First-principles data

A La–H defect pair (La(Zr)–H(i)) in baddeleyite (ZrO2) (charge -1, spin 1/2, about C1 symmetry, nucleus: Zr with 7 O at 2.14 to 2.23 Å and 1 H at 2.37 Å, with the most spin) was studied in HSE06 (remark: hardly checked against measurements for such a metal; this charge is never the stable one; much of the isotropic part may be the PAW potential's error; the isotropic part is numerically unsure by about 3 MHz; the orbital term is left out, and may be large; the isotropic part lacks core polarization), where its ⁹¹Zr principal hyperfine coupling constant of smallest magnitude equals 37.6 MHz, its ⁹¹Zr principal hyperfine coupling constant of intermediate magnitude equals 67.7 MHz and its zirconium-91 principal hyperfine coupling (largest in magnitude) equals 82.0 MHz.
Sr on Hf's site next to Ti on Hf's site in HfZrO4 (Pc) (polar orthorhombic phase, Hf and Zr in alternate (001) planes, charge -1, spin 1/2, about C1 symmetry, nucleus: Zr with 7 O at 2.02 to 2.40 Å, 2.1 Å from the atom with the most spin) was studied in HSE06 (remark: this charge is never the stable one; the isotropic part is numerically unsure by about 3 MHz; the isotropic part lacks core polarization), where its ⁹¹Zr principal hyperfine coupling constant of smallest magnitude equals 13.7 MHz, its ⁹¹Zr principal hyperfine coupling constant of intermediate magnitude equals 14.6 MHz and its zirconium-91 principal hyperfine coupling (largest in magnitude) equals 16.7 MHz.
Within HSE06, F on O's site next to Zr on Hf's site in monoclinic HfO2 (P21/c) (charge 0, spin 1/2, on the O site with 3 Hf at a mean 2.08 Å, about C1 symmetry, nucleus: Zr with 6 O at 2.13 to 2.27 Å and 1 F at 2.22 Å, part of the defect and with the most spin) (remark: hardly checked against measurements for such a metal; much of the isotropic part may be the PAW potential's error; the isotropic part is numerically unsure by about 3 MHz; the orbital term is left out, and may be large; the isotropic part lacks core polarization) is found to have a ⁹¹Zr principal hyperfine coupling constant of smallest magnitude of 74.3 MHz, a ⁹¹Zr principal hyperfine coupling constant of intermediate magnitude of 112 MHz and a zirconium-91 principal hyperfine coupling (largest in magnitude) of 138 MHz.
Within HSE06, a Zr–H defect pair (Zr(Al)–H(i)) in AlN (charge +1, spin 1/2, about Cs symmetry, nucleus: Zr with 5 N at 2.04 to 2.90 Å and 1 H at 2.09 Å, part of the defect, 2.09 Å from the atom with the most spin) (remark: this charge is never the stable one; the isotropic part is numerically unsure by about 3 MHz; the isotropic part lacks core polarization) is found to have a ⁹¹Zr principal hyperfine coupling constant of smallest magnitude of -11.5 MHz, a ⁹¹Zr principal hyperfine coupling constant of intermediate magnitude of 28.2 MHz and a zirconium-91 principal hyperfine coupling (largest in magnitude) of 28.8 MHz.
Within HSE06, a Zr–H defect pair (Zr(Al)–H(i)) in α-Al2O3 (charge -2, spin 1, about C3 symmetry, nucleus: Zr with 1 H at 1.78 Å and 6 O at 2.15 to 2.26 Å, part of the defect and with the most spin) (remark: hardly checked against measurements for such a metal; much of the isotropic part may be the PAW potential's error; the isotropic part is numerically unsure by about 3 MHz; the orbital term is left out, and may be large; the isotropic part lacks core polarization) is found to have a ⁹¹Zr principal hyperfine coupling constant of smallest magnitude of 109 MHz, a ⁹¹Zr principal hyperfine coupling constant of intermediate magnitude of 109 MHz and a zirconium-91 principal hyperfine coupling (largest in magnitude) of 133 MHz.